the reaction MoOCl4* → MoCl4* + O* on Mo(110) precovered with 8.0 Cl per nm², 1.12 nm² cell | rev-vdW-DF2 (remark: this method missed its lab check on clean surfaces' barriers; the layer rearranges into a higher form than its reference, and a lower one may exist; it binds differently on the clean surface) | transition-state energy relative to that on the clean surface, both referenced to the gas phase 5.05 eV
ALD surface step H2* + Cl* → HCl* + H* on Ru(0001) with 6.9 nm⁻² of preadsorbed Cl, simulation cell of 1.02 nm² in the surface plane | RPBE//rev-vdW-DF2 (remark: it binds differently on the clean surface; the clean surface's value is doubtful) | transition-state energy relative to that on the clean surface, both referenced to the gas phase 1.56 eV